First-principles data

Y3AlO6 in R3, pressurized to 6 GPa / r2SCAN / average volume per atom 12 Å^3/atom
GaAl2Sb3 in P3m1 / LDA / calculated direct band gap 0.647 eV
Sr2TaNO3 in Immm, +1.5% biaxial strain parallel to (001) / RS-DDH / calculated direct band gap 1.857 eV
CsPrS2 in R-3m, pressurized to 1 GPa / r2SCAN / average volume per atom 31 Å^3/atom
RhNiZnGa in F-43m, +3.6% biaxial strain in the (110) plane / OFR2 / average volume per atom 13 Å^3/atom
BaAu2VSe4 in I222, opposite spins on successive (110) layers / HSE06 / magnetization M 0.0 μB/atom
Pb4SnS3Se2 in I4/mmm, +2.4% biaxial strain parallel to (110) / r2SCAN / calculated VBM–CBM gap 0.5 eV
Cu2SnSb in Amm2 / PET-OMat-S (machine-learned potential) / compression modulus 74 GPa